Formula  Space group  System  Method  Remark  Isotropic ¹³C hyperfine coupling constant [MHz]  ¹³C anisotropic hyperfine parameter b (A∥ = a + 2b) [MHz]
4H-silicon carbide  P6_3mc  Si monovacancy next to a C monovacancy, 4H polytype, charge 0, spin 1, on the hexagonal site of Si and the quasi-cubic site of C, about Cs symmetry, nucleus: C with 3 Si at 1.83 Å, with the most spin, mean of 3 alike  r2SCAN on HSE06 geometries  the ground state is unsure; in a test radical the isotropic part was over 25% off the all-electron value  84.1  23.5